DFT results

r2SCAN+rVV10 gives Cs2HgSeBr6 [I4/mmm] a field gradient Vzz (Cs) of -0.089 ×10²¹ V/m², a field gradient's asymmetry (Cs) of 0.00, a quadrupole coupling size (Cs) of 0.0074 MHz, a highest NQR line (Cs) of 0.0016 MHz, a field gradient Vzz (Se) of -92.5 ×10²¹ V/m² and a field gradient's asymmetry (Se) of 0.00.